Simulation summary

Compound, Symmetry, Functional, Result
ScZn₂, "P6₃/mmc, hexagonal", r²SCAN, first-neighbor distance r(Zn–Zn) 2.54 Å; minimum Sc–Zn interatomic distance 3.00 Å
CaCuAg, "P6̄m2, hexagonal", r²SCAN, "resistivity × MFP, worst axis 18.0 ×10⁻¹⁶ Ω m²"
Y₄O₄S₃, "Amm2, orthorhombic", r²SCAN, electron density-of-states effective mass 0.97 m0; conduction band effective density of states N_c at room temperature 2.4e+19 cm^-3; gap to the next-higher conduction band 0.92 eV; hole eff. mass 0.94 m0; density-of-states mass m_d* for holes 1.3 m0; effective density of states for holes at room temperature 3.6e+19 cm^-3
CaBi2RhO6, P21/c, r²SCAN, Ca-3d N(E_F) per eV per Ca atom 0.029; Bi-6s N(E_F) per eV per Bi atom 0.032; Bi-6p N(E_F) per eV per Bi atom 0.050; Rh-4d N(E_F) per eV per Rh atom 1.15; O-2p N(E_F) per eV per O atom 0.16